| Compound | Space group | System | Functional | Work function [eV] |
|---|---|---|---|---|
| Nb2CoSi2 | No. 12 | (010) surface, 3.7 Å thick | HSE06 | 4.47 |